Computed values

Q: What does DFT-PBEsol give for Ca2InSbO6 [C2/m] (ε_biax = +0.8% in the (100) plane) (remark: without LO-TO splitting)?
A: The highest Γ-point phonon frequency is 701 cm⁻¹.

Q: What does PET-MAD-S 1.6 (machine-learned potential) give for InAl3P3As [P3m1] (on the lattice of InGa3P3As) (remark: without LO-TO splitting)?
A: The highest Γ-point phonon frequency is 462 cm⁻¹.

Q: What does BLYP give for Ba2H3Br [P-3m1] (remark: without LO-TO splitting)?
A: The highest Γ-point phonon frequency is 845 cm⁻¹.

Task: estimate the DFT-r2SCAN result for MgB2C2 [Pnnm] (under 20 GPa pressure) (remark: without LO-TO splitting).
Answer: highest Γ-point phonon frequency 1240 cm⁻¹

Task: estimate the DFT-r2SCAN result for BeHgGeS4 [I-4] (remark: without LO-TO splitting).
Answer: highest Γ-point phonon frequency 533 cm⁻¹

Task: estimate the DFT-r2SCAN result for D022 vanadium trialuminide [I4/mmm] (+1.6% [100] uniaxial strain) (remark: without LO-TO splitting).
Answer: highest Γ-point phonon frequency 393 cm⁻¹

Q: What does optB88-vdW give for K2InGaS4 [I-4] (remark: without LO-TO splitting)?
A: The highest Γ-point phonon frequency is 346 cm⁻¹.

Task: estimate the DFT-HSE06 result for Rh2AuGe [P4/mmm] (on the lattice of Rh2CuGe) (remark: without LO-TO splitting).
Answer: highest Γ-point phonon frequency 311 cm⁻¹

Q: What does PET-OMAD-S (machine-learned potential) give for Ca4MgTe5 [R-3m] (remark: without LO-TO splitting)?
A: The highest Γ-point phonon frequency is 245 cm⁻¹.

Task: estimate the SevenNet-0 (machine-learned potential) result for YScSe2O6F2 [Pm] (remark: without LO-TO splitting).
Answer: highest Γ-point phonon frequency 821 cm⁻¹

Q: What does DFT-PBEsol give for Ge2C3 [R3m] (remark: without LO-TO splitting)?
A: The highest Γ-point phonon frequency is 988 cm⁻¹.

Task: estimate the DFT-r2SCAN result for α-beryllium monoxide (ε_biax = +1% in the (10-10) plane) (remark: without LO-TO splitting).
Answer: highest Γ-point phonon frequency 881 cm⁻¹
Experimentally, unstrained BeO (bromellite, P63mc) has a highest zone-centre phonon of 1097 cm⁻¹ (Raman).

Task: estimate the DFT-r2SCAN result for Pt2Ni4AlGe5 [I4/mmm] (remark: without LO-TO splitting).
Answer: highest Γ-point phonon frequency 295 cm⁻¹

Q: What does DFT-r2SCAN give for MnFe2Ni3 [P2/m] (remark: doubtful: it relaxed to a cell whose proportions differ from the given one's by over 8%; without LO-TO splitting)?
A: The highest Γ-point phonon frequency is 293 cm⁻¹.

Task: estimate the DFT-HSE06 result for BaAlGaPo4 [I222] (remark: without LO-TO splitting).
Answer: highest Γ-point phonon frequency 294 cm⁻¹

Task: estimate the r²SCAN+rVV10 result for Pb2SnBr6 [R-3m] (remark: without LO-TO splitting).
Answer: highest Γ-point phonon frequency 160 cm⁻¹

Task: estimate the DFT-PBEsol result for Mg4AuCu [I422] (remark: without LO-TO splitting).
Answer: highest Γ-point phonon frequency 264 cm⁻¹

Task: estimate the DFT-PBEsol result for Sr2MnO3 [Immm] (ε = +1% along [010], all other strain components zero) (remark: without LO-TO splitting).
Answer: highest Γ-point phonon frequency 516 cm⁻¹

Q: What does DFT-PBEsol give for La2LuSnN [P4/mmm] (remark: without LO-TO splitting)?
A: The highest Γ-point phonon frequency is 361 cm⁻¹.

Q: What does DFT-PBEsol give for LaLu3Se4F4 [Imm2] (remark: without LO-TO splitting)?
A: The highest Γ-point phonon frequency is 379 cm⁻¹.

Task: estimate the PET-MAD-S 1.6 (machine-learned potential) result for ZnGa6SiN8 [P-42m] (remark: without LO-TO splitting).
Answer: highest Γ-point phonon frequency 801 cm⁻¹

Task: estimate the PET-OMat-S (machine-learned potential) result for ordered BaGa0.5Al0.5 [R3m] (ε_biax = +4.5% in the (0001) plane) (remark: without LO-TO splitting).
Answer: highest Γ-point phonon frequency 220 cm⁻¹

Task: estimate the DFT-r2SCAN result for aluminium orthovanadate (AlVO4) [F-43m] (remark: without LO-TO splitting).
Answer: highest Γ-point phonon frequency 1055 cm⁻¹

Q: What does DFT-r2SCAN give for ordered AlP0.6Sb0.4 [R3m] ((10-10) plane strained biaxially by -4.5%, remaining dimensions unchanged) (remark: without LO-TO splitting)?
A: The highest Γ-point phonon frequency is 489 cm⁻¹.